Simulation summary

Cd-Ag-Al compound CdAg6Al (P-6m2, No. 187) by PBEsol => formation energy from the elements -0.07 eV/atom
mercury zinc lead arsenide (HgZnPb2As4) (I-4, No. 82) by PBEsol => formation energy from the elements 0.08 eV/atom
scandium zirconium gallium oxide (Sc2ZrGaO) (P4/mmm, No. 123) by PBEsol => formation energy from the elements -1.51 eV/atom
CaMg3AsSe2Cl (Immm, No. 71) by PBEsol => formation energy from the elements -1.30 eV/atom
Ag2HgGeS2Se2 (Fmm2) by AM05 => formation energy from the elements -0.18 eV/atom
Cs2KOBr (P4/mmm, No. 123) by r2SCAN+D4 => formation energy from the elements -1.53 eV/atom
Nb-Ir-Co compound Nb2IrCo3 (R-3m, No. 166) by LDA (remark: doubtful: it includes the strain energy of another functional's geometry) => formation energy from the elements -0.29 eV/atom
Ga2Sb (P63/mmc) by HSE06 => formation energy from the elements 0.07 eV/atom